ThCr2Si2-type Co2SmSi2; r²SCAN; width of hyperbolic range 0.00 eV; mean interband ε2 from 800 to 2500 nm 29
Ruddlesden-Popper CoSr2O4; r2SCAN+U; width of hyperbolic range 0.75 eV; mean interband ε2 from 800 to 2500 nm 1.4
orthorhombic CuRuZr3 [Cmcm, #63]; r²SCAN; width of hyperbolic range 0.00 eV; mean interband ε2 from 800 to 2500 nm 52
hexagonal AgMg4Y [P-62m, #189]; r²SCAN; width of hyperbolic range 0.00 eV; mean interband ε2 from 800 to 2500 nm 44